Relaxed structures from a DFT study of the reaction SiH2Cl2* → SiHCl2* + H* on Si-terminated tetragonal WSi2(112) precovered with 9.6 CO per nm²

They can include metastable forms and reference structures, such as a clean host or a free molecule. Learned potentials proposed many of the starting structures, and made any amorphous part.

A slab (C12O12Si60W24), relaxed in rev-vdW-DF2 with the first 48 atoms held:
108
Lattice="12.8777 0 0 -3.2607 9.6582 0 0 0 27.5" pbc="T T F"
Si 3.079 3.092 6
Si 9.518 3.092 6
Si -0.154 6.311 6
Si 6.285 6.311 6
Si 3.051 9.531 6
Si 9.49 9.531 6
Si 5.51 2.3 6.67
Si 11.949 2.3 6.67
Si 2.276 5.519 6.67
Si 8.715 5.519 6.67
Si -0.957 8.739 6.67
Si 5.482 8.739 6.67
W 1.479 1.485 7.322
W 7.918 1.485 7.322
W 4.685 4.705 7.322
W 11.124 4.705 7.322
W 1.451 7.924 7.322
W 7.89 7.924 7.322
Si 3.887 0.671 7.973
Si 10.326 0.671 7.973
Si 0.654 3.89 7.973
Si 7.093 3.89 7.973
Si 3.86 7.109 7.973
Si 10.299 7.109 7.973
Si 3.085 3.098 8.643
Si 9.524 3.098 8.643
Si -0.148 6.317 8.643
Si 6.29 6.317 8.643
Si 3.057 9.537 8.643
Si 9.496 9.537 8.643
W 5.493 2.283 9.294
W 11.932 2.283 9.294
W 2.26 5.503 9.294
W 8.699 5.503 9.294
W -0.973 8.722 9.294
W 5.465 8.722 9.294
Si 1.462 1.468 9.946
Si 7.901 1.468 9.946
Si 4.668 4.688 9.946
Si 11.107 4.688 9.946
Si 1.435 7.907 9.946
Si 7.874 7.907 9.946
Si 3.893 0.676 10.616
Si 10.332 0.676 10.616
Si 0.66 3.896 10.616
Si 7.099 3.896 10.616
Si 3.866 7.115 10.616
Si 10.304 7.115 10.616
W 3.065 3.085 11.336
W 9.53 3.067 11.31
W -0.158 6.287 11.292
W 6.253 6.298 11.307
W 3.037 9.521 11.321
W 9.472 9.547 11.342
Si 5.506 2.285 11.929
Si 11.924 2.305 11.898
Si 2.245 5.524 11.9
Si -0.961 8.715 11.916
Si 5.459 8.713 11.911
Si 8.728 5.492 11.985
Si 7.92 7.902 12.65
Si 1.475 1.471 12.66
Si 7.959 1.453 12.66
Si 4.677 4.721 12.663
Si 11.131 4.734 12.683
Si 1.344 7.91 12.738
W 7.157 3.871 13.227
W 10.341 7.153 13.204
W 3.882 0.725 13.329
W 10.338 0.653 13.344
W 0.703 3.884 13.341
W 3.849 7.19 13.365
Si 6.265 0.053 13.824
Si 9.551 3.072 13.863
Si 3.124 3.17 13.854
Si 6.462 6.16 13.864
Si 9.538 9.524 13.954
Si -0.349 6.257 14.212
Si 12.101 2.163 14.466
Si 1.986 5.84 14.489
Si 5.918 8.313 14.556
Si -1.038 8.755 14.566
Si 5.458 2.738 14.669
C 9.572 6.761 15.032
C 7.746 4.069 15.141
C 3.226 8.023 15.107
C 0.994 3.424 15.291
C 10.151 0.631 15.36
C 3.792 0.752 15.353
C 6.615 1.37 15.434
C 10.934 3.335 15.487
Si 4.664 5.843 15.562
C -0.437 7.332 15.953
O 9.18 6.667 16.118
C 5.034 3.933 16.192
O 2.841 8.259 16.206
O 7.949 4.167 16.286
C 2.791 5.63 16.283
O 7.246 1.179 16.414
O 1.162 3.144 16.415
C 5.715 7.37 16.358
O 10.155 0.708 16.526
O 3.776 0.818 16.517
O 10.851 4.008 16.451
O -0.286 7.266 17.117
O 4.941 3.684 17.354
O 2.432 5.41 17.393
O 6.105 7.593 17.453
